Calculated properties

Crystal; Symmetry; Method; Result
CaLaSn; #139; r²SCAN; "quadrupole coupling size (La) 18.7 MHz; highest NQR line (La) 4.01 MHz; field gradient Vzz (Sn) -0.68 ×10²¹ V/m²; field gradient's asymmetry (Sn) 0.00"
MnGe6Se8; R-3; r2SCAN+rVV10; "quadrupole coupling size (Ge) 31.4 MHz; highest NQR line (Ge) 5.23 MHz"
ScNb2Ru3; P4/mmm; r²SCAN; "quadrupole coupling size (Nb) 6.17 MHz; highest NQR line (Nb) 1.03 MHz"
ordered Ti2Ga0.5Al2.5; #83; r²SCAN; "quadrupole coupling size (Ga) 35.0 MHz; highest NQR line (Ga) 17.5 MHz"
MgAg3Zn2; Cmmm; r²SCAN; "quadrupole coupling size (Zn) 2.08 MHz; highest NQR line (Zn) 0.600 MHz"
LaAuGa2Al; #44; r²SCAN; "quadrupole coupling size (Al) 9.30 MHz; highest NQR line (Al) 2.59 MHz"
Ba2RuCuN; #123; r2SCAN+rVV10; "quadrupole coupling size (Ru) 265 MHz; highest NQR line (Ru) 79.4 MHz; field gradient Vzz (Cu) 0.35 ×10²¹ V/m²; field gradient's asymmetry (Cu) 0.00; quadrupole coupling size (Cu) 1.88 MHz; highest NQR line (Cu) 0.939 MHz"
KCuPuSe3; #63; r2SCAN+rVV10; "quadrupole coupling size (Cu) 1.49 MHz; highest NQR line (Cu) 0.859 MHz"
K2B2S7; #15; r²SCAN; "quadrupole coupling size (B) 0.205 MHz; highest NQR line (B) 0.117 MHz"
BaZnVF7; #14; r2SCAN+U; "quadrupole coupling size (Zn) 11.8 MHz; highest NQR line (Zn) 3.18 MHz; field gradient Vzz (V) -9.60 ×10²¹ V/m²; field gradient's asymmetry (V) 0.19; quadrupole coupling size (V) 12.1 MHz; highest NQR line (V) 2.58 MHz"
BaCaAuSi3; #69; r²SCAN; "quadrupole coupling size (Ca) 0.599 MHz; highest NQR line (Ca) 0.128 MHz"
Cs2Gd6N2Te7; #12; r2SCAN+rVV10; "quadrupole coupling size (N) 0.797 MHz; highest NQR line (N) 0.791 MHz"
MgHf6In; #123; r²SCAN; "quadrupole coupling size (In) 20.4 MHz; highest NQR line (In) 3.41 MHz"
C15H16N2OS; P21; r2SCAN+rVV10; "quadrupole coupling size (S) 34.0 MHz; highest NQR line (S) 18.7 MHz"
Mg8InAl2; Imm2; r²SCAN; "quadrupole coupling size (Al) 2.83 MHz; highest NQR line (Al) 0.819 MHz"
SrZn3In; I4mm; r²SCAN; "quadrupole coupling size (In) 35.1 MHz; highest NQR line (In) 5.85 MHz"